Calculated properties

gaseous TeMe(NEt2), name: (diethylamido)(methyl)tellurium
functional: ωB97X-D3(BJ)
Te(center)–C(ligand) distance: 2.128 Å
d(Te–N): 2.017 Å
carbon–tellurium–nitrogen angle: 98 deg